[DFT (PBE)] Mg5CdO6 (magnesium cadmium oxide) (P2/m): formation energy = -2.4 eV/atom
[DFT (PBEsol)] intermetallic CaNi5 (P6/mmm): formation energy = -0.1 eV/atom
[PBE+D3(BJ)] Ca6Bi3Br2Cl (P31m): formation energy = -1.3 eV/atom
[MACE-MPA-0 (machine-learned potential)] WNbSe2Te2 (P3m1) (remark: doubtful: it includes the strain energy of another functional's geometry): formation energy = -0.5 eV/atom
[DFT-LDA] Cs2RbGe3I9 (P-3m1): formation energy = -1.1 eV/atom
[MACE-MPA-0 (machine-learned potential)] BaSnZrTiO6 (F-43m): formation energy = -2.8 eV/atom
[DFT (PBEsol)] ordered InGa0.5Al0.5Se3 (Cm): formation energy = -0.5 eV/atom
[PET-OMAD-S (machine-learned potential)] La8Se (lanthanum selenide) (P-62m): formation energy = -0.5 eV/atom
[PET-OMAD-S (machine-learned potential)] SnHfN2 (tin hafnium nitride) (Ima2): formation energy = -0.8 eV/atom
[DFT (PBE)] Zn3SeTe2 (Imm2) (remark: doubtful: it includes the strain energy of another functional's geometry): formation energy = -0.6 eV/atom
[DFT (PBE)] La2TiBiO6 (lanthanum titanium bismuth oxide) (R3) (remark: doubtful: it includes the strain energy of another functional's geometry): formation energy = -2.6 eV/atom
[rev-vdW-DF2] W3NbSe2Te6 (Pm): formation energy = -0.3 eV/atom